Computed values

Compound & System & Method & Remark & Ni 2p3/2 BE shift from the substrate signal [eV] \\
\hline
bare Pnma-NiSi(010) (shortest cell edge along b) & surface Ni atom (bonded to 4 Si, and to 2 C of the adsorbate; 0.2 Å above the adsorbate-free surface's top heavy atom) beside intact adsorbed CoCp(CO)2, coverage 0.89 per nm² & RPBE ΔSCF on r²SCAN+rVV10 geometries & its lab check passed, but had no case like this; the thin slab distorts; the surface is metastable, as it has a lower form; partly dissociated, with a bond stretched by over 18%; a bond of the surface opens & -0.62 \\